Simulation summary

| crystal | symmetry | system | theory | remark | result |
|---|---|---|---|---|---|
| wurtzite GaN | P63mc | arsenic in an interstitial position, direction-averaged, defect charge +3, carrier-phonon scattering not included | PBEsol (partly with r2SCAN force constants) + T-matrix and Boltzmann transport | the same calculation in r2SCAN missed its lab check on dopants that give free carriers; the defect's scattering is probably a little low; rough, as an atom is too loosely held to be harmonic | lattice thermal conductivity at 300 K (1e17 defects/cm³) 224 W/(m K); lattice thermal conductivity at 300 K (1e18 defects/cm³) 216 W/(m K); lattice thermal conductivity at 300 K (1e19 defects/cm³) 168 W/(m K); lattice thermal conductivity at 300 K (1e20 defects/cm³) 70.0 W/(m K) |
| HfZrO4 | Pc | Pt on Hf's site, polar orthorhombic phase, Hf and Zr in alternate (001) planes, charge -3, spin 1/2, about C1 symmetry, nucleus: Zr with 7 O at 2.02 to 2.33 Å and 1 Pt at 2.77 Å, 2.77 Å from the atom with the most spin | PBEsol on HSE06 geometries | hardly checked against measurements for such a metal; this charge is never the stable one; the isotropic part is numerically unsure by about 3 MHz; the isotropic part lacks core polarization | isotropic ⁹¹Zr hyperfine coupling a 3.29 MHz |
| cubic Sc2O3 | - | defect pair of zirconium incorporated on the scandium sublattice and a vacant oxygen site, charge -1, on the Sc site with 6 O at 2.08 to 2.16 Å, atom: O with 3 Sc at 2.07 to 2.16 Å and 1 Zr at 2.28 Å, 2.3 Å from the defect | PBEsol ΔSCF on r2SCAN geometries | such values missed their lab check | core-level O 1s binding-energy shift (relative to the perfect crystal) -0.27 eV |
| cubic BN | F-43m | cobalt incorporated on the boron sublattice, charge +1, spin 1/2, about Cs symmetry, nucleus: N with 4 B at 1.54 to 1.57 Å, 3.97 Å from the atom with the most spin | HSE06 | - | isotropic ¹⁴N hyperfine coupling a 4.17 MHz; axial ¹⁴N hyperfine coupling b (A∥ = a + 2b) 0.91 MHz; quadrupole coupling eQVzz/h of ¹⁴N -0.30 MHz; field-gradient asymmetry η 0.44; net spin on the atom (in its Voronoi cell) 0.013 electrons; net s spin on the atom (in its PAW sphere) 0.002 electrons |
| wurtzite ZnO | P63mc | defect pair of copper incorporated on the zinc sublattice and nitrogen incorporated on the oxygen sublattice, charge -1, spin 1/2, about C3v symmetry, nucleus: Zn with 1 N at 1.92 Å and 3 O at 2.01 to 2.03 Å, 3.09 Å from the atom with the most spin, mean of 3 alike | r2SCAN on HSE06 geometries | the isotropic part lacks core polarization | isotropic ⁶⁷Zn hyperfine coupling a -7.08 MHz; axial ⁶⁷Zn hyperfine coupling b (A∥ = a + 2b) -1.28 MHz |
| amorphous InGaZnO_x (In/Ga/Zn molar ratio 3/1/1) | - | In atom (bonded to 6 O; to 5 O without the defect; 3.15 Å from the defect) at interstitial H (charge -1; as a hydroxyl; nearest metals Zn at 2.3 Å, In at 2.4 Å, In at 2.5 Å, In at 3.0 Å and In at 3.2 Å) | r2SCAN | such values missed their lab check, which had only other elements; a learned potential made the glass; it may ionize in a larger cell; metals trap two of the electrons, and in HSE06 such forms are almost never as stable as charge +1; the sign means little, as η is near 1 | quadrupole coupling C_Q of ¹¹⁵In 313 MHz; field-gradient asymmetry η 0.90 |
| gaseous BMe(OH)2 | - | name: dihydroxy(methyl)borane | binary-encounter-Bethe (BEB) theory on G0W0 levels//ωB97X-D3(BJ) | not checked against measurements | electron-impact ionization rate coefficient (Maxwellian electrons, kT = 2 eV) 7.5e-17 m³/s; electron-impact ionization rate coefficient (Maxwellian electrons, kT = 3 eV) 9e-16 m³/s; electron-impact ionization rate coefficient (Maxwellian electrons, kT = 5 eV) 7.8e-15 m³/s; electron-impact ionization rate coefficient (Maxwellian electrons, kT = 10 eV) 4.9e-14 m³/s |
| the reaction Si3H8* → SiH3SiH2SiH2* + H* on Si-terminated IrSi(011) (axes b < a < c) precovered with 2.5 CH2CHCH2 per nm² | - | 1.57 nm² cell | RPBE//rev-vdW-DF2 | it may split as it lands; the saddle has no imaginary mode on a rigid slab; the layer rearranges into a higher form than its reference, and a lower one may exist; the saddle is mainly another motion than the bond's breaking; the reactant is unbound in this method, so this means little | activation barrier from the adsorbed reactant 0.84 eV |
| H diffusion along the coincidence interface of Ru(0001) with O-terminated α-quartz SiO2(0001) | - | matched at 13:4 surface cells, rotated by 13.9°, SiO2 strained by -0.9% and -0.9% | RPBE | the same calculation in r2SCAN missed its lab check; an idealized interface; metastable, as the host can rebuild around the defect; some host atoms leave their sites in the lowest form | activation energy including any defect formation (along [2-1-10]) 1.49 eV; activation energy including any defect formation (along [01-10]) 1.49 eV; activation energy in the easiest direction minus the bulk's 1.00 eV; activation energy in the easiest direction minus the bulk's, plus the segregation energy -0.21 eV |
| bixbyite In2O3 | - | defect pair of zinc incorporated on the indium sublattice and zirconium incorporated on the indium sublattice, charge +1, spin 1/2, on the In site with 6 O at a mean 2.19 Å and the In site with 6 O at a mean 2.19 Å, about C1 symmetry, nucleus: In with 6 O at 2.14 to 2.27 Å, 2.27 Å from the atom with the most spin | PBEsol on HSE06 geometries | - | quadrupole coupling eQVzz/h of ¹¹⁵In 154 MHz; net spin on the atom (in its Voronoi cell) -0.004 electrons |
| Al(Me-amd)(CH3)* → Al(CH3)* + Me-amd* on Al/Ru-terminated RuAl(110) | - | Me-amd: N,N'-dimethylacetamidinate | RPBE//rev-vdW-DF2 | this method puts whole depositions too far uphill | reaction energy (each species adsorbed separately) -0.15 eV |
| α-quartz SiO2(0001) with 9.7 geminal silanols per nm², after 6.3 exchanges per nm² of OH for Cl | - | one impact of a neutral 25 eV Ar atom, incident along the normal, on a line that passes 1.52 Å from Cl 0.7 Å above the top and 1.33 Å from O 2.2 Å below the top, slab at 0 K | r2SCAN molecular dynamics | not checked against measurements; one trajectory, not a mean | kinetic energy of the reflected Ar 1.70 eV; share of its energy that the reflected Ar keeps 6.8 %; exit angle of the reflected Ar (from the normal) 3 degrees; scattering angle of the reflected Ar (from its incident direction) 177 degrees |